Computed values

Task: estimate the r²SCAN+rVV10 result for Hf0.5Zr0.5O2:(Sc,Mo) in the polar Pca2₁ phase, on 12.5% and 6.25% of cation sites respectively (fully relaxed Hf13Zr13Sc4Mo2O64 supercell, one special quasi-random structure).
Answer: one third of the trace of the static dielectric tensor at fixed strain 24.5, low-frequency dielectric constant along [100], the long axis, at constant strain 20.3, εb at fixed strain (static) 26.4 and static dielectric constant along the polar c axis at fixed strain 26.7

Task: estimate the HSE06 result for monoclinic Hf0.75Zr0.25O2, space group P21/c, with Ge substituted on 6.25% of the cation sublattice (fully relaxed Hf23Zr7Ge2O64 supercell, one special quasi-random structure).
Answer: one third of the trace of the static dielectric tensor at fixed strain 18.1, smallest principal component of the clamped static dielectric tensor 15.7, intermediate principal static dielectric constant (strain-clamped) 18.4 and highest principal static relative permittivity at constant strain 20.1

Q: What does LDA give for a perovskite SrHfO3 supercell of 8 formula units with 1 Sr replaced by Bi and another 1 by Na (minimum-energy configuration among those sampled, fully optimized, Pm symmetry, a ≤ b ≤ c in pseudocubic notation, monodomain, clamped-cell response at 0 K) (remark: the same calculation in r2SCAN+rVV10 missed its lab check; functionals give different space groups; the cell is polar, so this may be a frozen ferroelectric's response)?
A: The average total (electronic + ionic) dielectric constant is 44.5, the zero-frequency relative permittivity along a is 36.4, the zero-frequency dielectric constant for E ∥ b is 41.0 and the static dielectric tensor component εcc is 56.1.

Task: estimate the LDA result for perovskite SrHfO3 with 1 Na for Sr and 1 F for O in 8 formula units (lowest arrangement found, stress-free, space group Pm, pseudocubic axes a ≤ b ≤ c, single domain at 0 K and fixed strain) (remark: the same calculation in r2SCAN+rVV10 missed its lab check).
Answer: average total (electronic + ionic) dielectric constant 26.6, zero-frequency relative permittivity along a 27.8, zero-frequency dielectric constant for E ∥ b 26.5 and static dielectric tensor component εcc 25.5

Task: estimate the LDA result for monoclinic (P21/c) ZrO2 with Al on 3.12% of cation sites and Cl on 1.56% of anion sites (fully relaxed Zr31AlO63Cl supercell, one special quasi-random structure).
Answer: one third of the trace of the static dielectric tensor at fixed strain 19.3, smallest principal component of the clamped static dielectric tensor 16.0, intermediate principal static dielectric constant (strain-clamped) 20.2 and highest principal static relative permittivity at constant strain 21.8

Q: What does HSE06 give for polar orthorhombic (Pca21) Hf0.5Zr0.5O2 with Sc on 3.12% of the cation sites and H on 1.56% of the anion sites (fully relaxed Zr16Hf15ScO63H supercell, one special quasi-random structure)?
A: The one third of the trace of the static dielectric tensor at fixed strain is 22.5, the low-frequency dielectric constant along [100], the long axis, at constant strain is 19.5, the εb at fixed strain (static) is 24.1 and the static dielectric constant along the polar c axis at fixed strain is 23.8.

Task: estimate the r²SCAN+rVV10 with PBEsol's Born charges and ε∞ result for SrO in the rock-salt structure with Ba occupying 1 of the 16 Sr sites in the cell (stress-free, space group Im-3m, pseudocubic axes a ≤ b ≤ c, single domain at 0 K and fixed strain) (remark: this method missed its lab check).
Answer: average total (electronic + ionic) dielectric constant 18.5, zero-frequency relative permittivity along a 18.5, zero-frequency dielectric constant for E ∥ b 18.5 and static dielectric tensor component εcc 18.5

Q: What does LDA give for perovskite CaTiO3:Na,Ta (2 Na_Ca + 2 Ta_Ti per 8 f.u.) (single-domain crystal at 0 K modeled by one zero-stress SQS, strain held fixed, space group P1, pseudocubic lattice constants a ≤ b ≤ c) (remark: the same calculation in r2SCAN+rVV10 missed its lab check; the perovskite cell's tilts and polarity may come from its cation order; the cell is polar, so this may be a frozen ferroelectric's response; r2SCAN+rVV10 overestimates undoped CaTiO3's permittivity)?
A: The average total (electronic + ionic) dielectric constant is 111, the zero-frequency relative permittivity along a is 120, the zero-frequency dielectric constant for E ∥ b is 152 and the static dielectric tensor component εcc is 60.6.

Task: estimate the r2SCAN result for P42/nmc tetragonal Hf0.75Zr0.25O2 containing 3.12% titanium on the metal sites (fully relaxed Hf23Zr8TiO64 supercell, one special quasi-random structure) (remark: the same calculation in r2SCAN+rVV10 missed its lab check; functionals disagree widely).
Answer: one third of the trace of the static dielectric tensor at fixed strain 98.7, smallest principal component of the clamped static dielectric tensor 17.6, intermediate principal static dielectric constant (strain-clamped) 134.1 and highest principal static relative permittivity at constant strain 144.5

Task: estimate the LDA result for perovskite CaTiO3 with 2 Bi for Ca and 1 Ca vacancy in 8 formula units (lowest arrangement found, stress-free, space group Pm, pseudocubic axes a ≤ b ≤ c, single domain at 0 K and fixed strain) (remark: the same calculation in r2SCAN+rVV10 missed its lab check; the perovskite cell's tilts and polarity may come from its cation order; the cell is polar, so this may be a frozen ferroelectric's response; r2SCAN+rVV10 overestimates undoped CaTiO3's permittivity).
Answer: average total (electronic + ionic) dielectric constant 135, zero-frequency relative permittivity along a 140, zero-frequency dielectric constant for E ∥ b 151 and static dielectric tensor component εcc 115

Task: estimate the LDA result for perovskite BaTiO3:La,Sc (4 La_Ba + 4 Sc_Ti per 8 f.u.) (one quasirandom cell, stress-free, Cc space group, pseudocubic axes ordered a ≤ b ≤ c, monodomain, 0 K, strain fixed) (remark: the same calculation in r2SCAN+rVV10 missed its lab check; the cell is polar, so this may be a frozen ferroelectric's response).
Answer: average total (electronic + ionic) dielectric constant 54.1, zero-frequency relative permittivity along a 56.0, zero-frequency dielectric constant for E ∥ b 56.0 and static dielectric tensor component εcc 50.2

Task: estimate the r²SCAN+rVV10 with PBEsol's Born charges and ε∞ result for TiO2 (anatase, 16 f.u.) with Ti partially replaced by 2 In and 1 W (lowest-energy configuration found, relaxed to zero stress, space group C2, parent anatase axes with a ≤ b, single domain at 0 K and constant strain) (remark: this method missed its lab check; the cell is polar, so this may be a frozen ferroelectric's response).
Answer: average total (electronic + ionic) dielectric constant 44.6, zero-frequency relative permittivity along a 54.8, zero-frequency dielectric constant for E ∥ b 54.8 and static dielectric tensor component εcc 24.1

Task: estimate the PBEsol result for Y/W co-doped tetragonal Hf0.5Zr0.5O2 (P42/nmc) with 6.25% Y and 3.12% W on the cation sites (fully relaxed Zr15Hf14Y2WO64 supercell, one special quasi-random structure) (remark: the same calculation in r2SCAN+rVV10 missed its lab check).
Answer: one third of the trace of the static dielectric tensor at fixed strain 45.6, smallest principal component of the clamped static dielectric tensor 23.2, intermediate principal static dielectric constant (strain-clamped) 47.7 and highest principal static relative permittivity at constant strain 65.9

Task: estimate the r2SCAN result for monoclinic P21/c ZrO2 with 12.5% cation-site Y doping and 3.12% of O sites vacant for charge compensation (εxx = εyy = 0% referred to the polar phase's (001) plane, this phase's own lowest-energy orientation, one SQS realization, Zr28Y4O62) (remark: not checked against measurements).
Answer: one third of the trace of the static dielectric tensor at fixed strain 19.7, strain-clamped static relative permittivity normal to the film, longest cell axis out of plane and unique twofold axis in plane 17.2, average ion-clamped dielectric constant ε∞ 4.69, smallest principal component of the clamped static dielectric tensor 17.0, intermediate principal static dielectric constant (strain-clamped) 20.9 and highest principal static relative permittivity at constant strain 21.4

Q: What does LDA give for monoclinic P21/c Hf0.5Zr0.5O2 with 6.25% cation-site K doping and 4.69% of O sites vacant for charge compensation (fully relaxed Hf15Zr15K2O61 supercell, one special quasi-random structure)?
A: The one third of the trace of the static dielectric tensor at fixed strain is 17.8, the smallest principal component of the clamped static dielectric tensor is 15.1, the intermediate principal static dielectric constant (strain-clamped) is 18.9 and the highest principal static relative permittivity at constant strain is 19.3.

Q: What does LDA give for perovskite BaTiO3:Nd,Al (4 Nd_Ba + 4 Al_Ti per 8 f.u.) (one quasirandom cell, stress-free, Cc space group, pseudocubic axes ordered a ≤ b ≤ c, monodomain, 0 K, strain fixed) (remark: the same calculation in r2SCAN+rVV10 missed its lab check)?
A: The average total (electronic + ionic) dielectric constant is 50.6, the zero-frequency relative permittivity along a is 47.5, the zero-frequency dielectric constant for E ∥ b is 47.5 and the static dielectric tensor component εcc is 56.7.

Task: estimate the r²SCAN+rVV10 result for the tetragonal (P42/nmc) phase of ZrO2 doped with Sc on 12.5% of cation sites, with 3.12% of the O sites vacant for charge compensation (εxx = εyy = -2% referred to the polar phase's (111) plane, this phase's own lowest-energy orientation, one SQS realization, Zr28Sc4O62) (remark: this method missed its lab check).
Answer: one third of the trace of the static dielectric tensor at fixed strain 33.3, static permittivity normal to the film at fixed strain, with its fourfold axis at about 55° to the film's normal 36.1, smallest principal component of the clamped static dielectric tensor 20.7, intermediate principal static dielectric constant (strain-clamped) 38.6 and highest principal static relative permittivity at constant strain 40.7

Task: estimate the LDA result for TiO2 in the rutile structure with Ti partially replaced by Zn and Ta (1 and 2, respectively, in 16 formula units) (stress-free monoclinic cell (Cm), most stable ordering examined, axes of the rutile prototype with a ≤ b, constant-strain values for one domain at 0 K) (remark: the same calculation in r2SCAN+rVV10 missed its lab check; the rutile cell can't hold a distortion that may lower it; a very soft mode makes the permittivity uncertain along one axis; functionals disagree on how polar it is; the cell is polar, so this may be a frozen ferroelectric's response; undoped rutile TiO2 comes out much too soft).
Answer: average total (electronic + ionic) dielectric constant 273, zero-frequency relative permittivity along a 151, zero-frequency dielectric constant for E ∥ b 151 and static dielectric tensor component εcc 520

Task: estimate the HSE06 result for HfO2:(Al,P) in the polar Pca2₁ phase, on 3.12% and 3.12% of cation sites respectively (fully relaxed Hf30AlPO64 supercell, one special quasi-random structure) (remark: a more distorted form of the stress-free polar phase is lower).
Answer: one third of the trace of the static dielectric tensor at fixed strain 22.6, low-frequency dielectric constant along [100], the long axis, at constant strain 18.5, εb at fixed strain (static) 23.6 and static dielectric constant along the polar c axis at fixed strain 25.7

Q: What does r2SCAN give for polar orthorhombic (Pca21) HfO2 with La on 12.5% of the cation sites and Mo on 6.25% of the cation sites (stress-free, one quasi-random Hf26La4Mo2O64 cell)?
A: The one third of the trace of the static dielectric tensor at fixed strain is 26.7, the low-frequency dielectric constant along [100], the long axis, at constant strain is 20.9, the εb at fixed strain (static) is 31.1 and the static dielectric constant along the polar c axis at fixed strain is 28.0.

Task: estimate the r2SCAN result for Mg/Nb co-doped tetragonal ZrO2 (P42/nmc) with 6.25% Mg and 12.5% Nb on the cation sites (fully relaxed Zr26Nb4Mg2O64 supercell, one special quasi-random structure) (remark: the same calculation in r2SCAN+rVV10 missed its lab check).
Answer: one third of the trace of the static dielectric tensor at fixed strain 63.9, smallest principal component of the clamped static dielectric tensor 18.7, intermediate principal static dielectric constant (strain-clamped) 78.3 and highest principal static relative permittivity at constant strain 94.8

Q: What does PBEsol give for Sr/W co-doped tetragonal ZrO2 (P42/nmc) with 6.25% Sr and 6.25% W on the cation sites (fully relaxed Zr28Sr2W2O64 supercell, one special quasi-random structure) (remark: the same calculation in r2SCAN+rVV10 missed its lab check)?
A: The one third of the trace of the static dielectric tensor at fixed strain is 43.9, the smallest principal component of the clamped static dielectric tensor is 26.3, the intermediate principal static dielectric constant (strain-clamped) is 48.5 and the highest principal static relative permittivity at constant strain is 56.9.

Task: estimate the r²SCAN+rVV10 with PBEsol's Born charges and ε∞ result for perovskite SrTiO3:Nd,Al (1 Nd_Sr + 1 Al_Ti per 8 f.u.) (single-domain crystal at 0 K modeled by one zero-stress SQS, strain held fixed, space group P1, pseudocubic lattice constants a ≤ b ≤ c) (remark: this method missed its lab check; the cell is polar, so this may be a frozen ferroelectric's response; omits the quantum motion that keeps real SrTiO3 non-polar).
Answer: average total (electronic + ionic) dielectric constant 190, zero-frequency relative permittivity along a 209, zero-frequency dielectric constant for E ∥ b 184 and static dielectric tensor component εcc 176

Task: estimate the PBEsol result for polar orthorhombic (Pca21) HfO2 with Sc on 6.25% of the cation sites and H on 3.12% of the anion sites (fully relaxed Hf30Sc2O62H2 supercell, one special quasi-random structure).
Answer: one third of the trace of the static dielectric tensor at fixed strain 21.9, low-frequency dielectric constant along [100], the long axis, at constant strain 19.5, εb at fixed strain (static) 23.6 and static dielectric constant along the polar c axis at fixed strain 22.5

Task: estimate the r²SCAN+rVV10 result for Ba/Nb co-doped tetragonal Hf0.5Zr0.5O2 (P42/nmc) with 6.25% Ba and 12.5% Nb on the cation sites (fully relaxed Hf13Zr13Nb4Ba2O64 supercell, one special quasi-random structure) (remark: this method missed its lab check; the tetragonal cell is distorted, and is tetragonal only on average; the cell is held, and may deform if free).
Answer: one third of the trace of the static dielectric tensor at fixed strain 39.2, smallest principal component of the clamped static dielectric tensor 19.5, intermediate principal static dielectric constant (strain-clamped) 38.9 and highest principal static relative permittivity at constant strain 59.2

Task: estimate the PBEsol result for perovskite-phase BaZrO3 with 2 erbium substituted for zirconium and 1 oxygen vacancy for every 8 formula units (energetically lowest arrangement found, zero-stress geometry, Pmm2, pseudocubic a ≤ b ≤ c, monodomain at 0 K, strain-clamped) (remark: the same calculation in r2SCAN+rVV10 missed its lab check; the cell is polar, so this may be a frozen ferroelectric's response).
Answer: average total (electronic + ionic) dielectric constant 43.9, zero-frequency relative permittivity along a 50.0, zero-frequency dielectric constant for E ∥ b 41.5 and static dielectric tensor component εcc 40.1

Q: What does r2SCAN give for monoclinic ZrO2, space group P21/c, with Sn substituted on 6.25% of the cation sublattice (εxx = εyy = -2% referred to the polar phase's (001) plane, this phase's own lowest-energy orientation, one SQS realization, Zr30Sn2O64) (remark: not checked against measurements)?
A: The one third of the trace of the static dielectric tensor at fixed strain is 19.1, the strain-clamped static relative permittivity normal to the film, longest cell axis out of plane and unique twofold axis in plane is 16.2, the average ion-clamped dielectric constant ε∞ is 4.85, the smallest principal component of the clamped static dielectric tensor is 15.8, the intermediate principal static dielectric constant (strain-clamped) is 20.3 and the highest principal static relative permittivity at constant strain is 21.3.

Q: What does PBEsol give for an anatase-type TiO2–GeO2 superlattice with (100) stacking (2 and 1 cation planes in turn, stress-free, space group Imma, the ideal anatase cell's axes, single domain at 0 K and fixed strain) (remark: the same calculation in r2SCAN+rVV10 missed its lab check)?
A: The average total (electronic + ionic) dielectric constant is 29.6, the static εr normal to the layers is 32.6, the zero-frequency relative permittivity along a is 32.6, the zero-frequency dielectric constant for E ∥ b is 35.2 and the static dielectric tensor component εcc is 21.1.

Task: estimate the PBEsol result for a (111) CaTiO3/CaZrO3 perovskite SL (alternating 1 and 1 cation layers, zero-stress cell, space group P21/c, pseudocubic axes a ≤ b ≤ c, single domain, 0 K, constant strain) (remark: the same calculation in r2SCAN+rVV10 missed its lab check; r2SCAN+rVV10 overestimates undoped CaTiO3's permittivity).
Answer: average total (electronic + ionic) dielectric constant 62.7, static εr normal to the layers 61.4, zero-frequency relative permittivity along a 70.9, zero-frequency dielectric constant for E ∥ b 58.7 and static dielectric tensor component εcc 58.7